Simulation summary

Within HSE06 ΔSCF on r2SCAN geometries, an In atom (with a share of the trapped electrons; neighbours O at 2.10, 2.13, 2.16 and 2.24 Å; nearest metal In at 2.83 Å; 2.65 Å from the defect) at interstitial H (charge -1; as a hydroxyl; nearest metals Zn at 2.4 Å, In at 2.7 Å, In at 2.8 Å, In at 2.8 Å and Ga at 3.4 Å) in amorphous In-Ga-Zn-O (In:Ga:Zn = 4:2:3) (remark: not checked against measurements; a learned potential made the glass; it may ionize in a larger cell; metals trap two of the electrons, and in HSE06 such forms are almost never as stable as charge +1; includes a lasting rearrangement of the glass; without the cell's charged background, about 0.2 eV higher per unit of positive charge) is found to have an In 3d chemical shift in binding energy, referenced to the average of all In sites in the defect-free film of -0.16 eV.
Within r2SCAN, Mn on Ti's site in rhombohedral BaTiO3 (space group R3m) is found to have a QTAIM charge of the Mn atom with the defect in the +2 charge state of 2.06 e, a QTAIM charge of the Mn atom with the defect in the +1 charge state of 2.01 e, a QTAIM charge of the Mn atom with the defect in the 0 charge state of 1.96 e, a QTAIM charge of the Mn atom with the defect in the -1 charge state of 1.80 e and a QTAIM charge of the Mn atom with the defect in the -2 charge state of 1.54 e.